* AgS4Tl2U [P2/m]: r²SCAN+rVV10 average QTAIM atomic volume of Tl 28.0 Å³, average QTAIM atomic volume of Ag 18.5 Å³, average QTAIM atomic volume of U 18.6 Å³, average QTAIM atomic volume of S 25.3 Å³
* Al6HfTa [P4/mmm]: r²SCAN ε_2 at 0.5 eV excluding the intraband (Drude) term 37, ε_2 at 0.75 eV excluding the intraband (Drude) term 24, ε_2 at 1 eV excluding the intraband (Drude) term 19, ε_2 at 1.25 eV excluding the intraband (Drude) term 17, ε_2 at 1.5 eV excluding the intraband (Drude) term 21, ε_2 at 2 eV excluding the intraband (Drude) term 25
* La2FeZn2Ge4 [I4/mmm]: r²SCAN Fe–Ge nearest-neighbor distance 2.53 Å, Fe–Zn nearest-neighbor distance 2.59 Å, La–Ge nearest-neighbor distance 3.18 Å
* Y2NbMnSi2 [P-4m2]: r²SCAN V_zz at the Y nucleus 1.63 ×10²¹ V/m², η_Q(Y) 0.74, V_zz at the Nb nucleus -3.00 ×10²¹ V/m², η_Q(Nb) 0.00, Nb quadrupolar coupling magnitude 23.2 MHz, highest pure quadrupole resonance frequency of niobium 3.87 MHz
* NaCaMgFeSi4O12 [C2]: r²SCAN+U Néel transition temperature 10 K, mean-field ordering temperature 17 K, Curie–Weiss temperature -16 K, width of the magnon spectrum 1.9 meV, fastest spin-wave speed 1.3 km/s, magnon velocity (minimum) 0.29 km/s
* Fr2SiCl6 [Fm-3m]: r²SCAN+rVV10 energy separation ΔE to the next valence band 0.00 eV
* HfTa4Zr [F-43m]: r²SCAN reflectivity for light of wavelength 450 nm 61 %, reflectivity for light of wavelength 550 nm 55 %, reflectivity for light of wavelength 633 nm 53 %, reflectivity for light of wavelength 650 nm 53 %
* CaMg2Sn2Zn2 [R-3m]: r²SCAN optical dielectric constant (real part, 633 nm) 8.9, imaginary part of the relative permittivity at 633 nm 32